{"formula": "KCuTe", "sg": "P4/nmm", "xc": "r²SCAN+D3(BJ)", "calculated direct gap E_g,dir [eV]": 1.032}